crystal; symmetry; measured; theory; remark; E_f [eV atom⁻¹]
orthorhombic Ag9Zn; Pmmm, #47; -; HSE06; -; -0.01
Fe2TiO4; Fd-3m; formation enthalpy -1497.4 kJ/mol (ulvospinel, 298.15 K); optB88-vdW; doubtful: it includes the strain energy of another functional's geometry; -2.18